Simulation summary

| crystal | symmetry | system | theory | remark | result |
|---|---|---|---|---|---|
| Al3Ru2 | I4/mmm | - | LAK | doubtful: it includes the strain energy of another functional's geometry | enthalpy of formation -0.8 eV per atom |
| GeRu4Si | P21/c | superlattice with 2/2 periodicity | HSE06 | doubtful: it includes the strain energy of another functional's geometry | enthalpy of formation -0.4 eV per atom |
| GaHf2InTa2 | P2/m | superlattice with 1/1 periodicity | r2SCAN | - | density of states N(E) averaged over approximately E_F ± 0.4 eV 0.622 states/eV per atom |
| C15 NbCr2 | Fd-3m | - | revTPSS | - | density of states N(E) averaged over approximately E_F ± 0.4 eV 1.099 states/eV per atom |